Computed values

β-trisilicon tetranitride, Si-site Ir, N↑ − N↓ equivalent to 0 μB at q = -3 and 1 μB at q = -4 by HSE06 hybrid DFT (remark: an unsure charge correction; such values missed their lab check) → PL FWHM (0 K, hole capture, initial charge -4) 0.49 eV
bare TiN(100), surface Ti atom (bonded to 5 N, and to F of the adsorbate; 0.1 Å above the adsorbate-free surface's top heavy atom) beside reacted hexafluorobutadiene (split into C4F5 (on Ti) and F (on Ti)), coverage 0.86 per nm² by r²SCAN on r²SCAN+rVV10 geometries (remark: other products may be lower) → ground-state QTAIM charge of Ti 2.05 e, final-state Bader charge of Ti, including the core-hole charge 1.69 e
free pair of neutral oxygen and iridium atoms, energies in the center-of-mass system, classical scattering by the repulsive branch of the lowest state identified by scalar-relativistic PBE0 (remark: not checked against measurements) → MTCS at 100 eV 2.75 Å², MTCS at 300 eV 1.75 Å², MTCS at 1000 eV 0.942 Å², MTCS at 3000 eV 0.460 Å²
gas-phase reaction CH3C(CH2)NC(CH3)NC(CH3)CH3 → CH3C(CH2)NCCH3 + CH3C(CH3)N by r²SCAN-D4//PBE0-D3(BJ) (remark: not checked against measurements) → molar enthalpy of reaction at 298 K 308.6 kJ/mol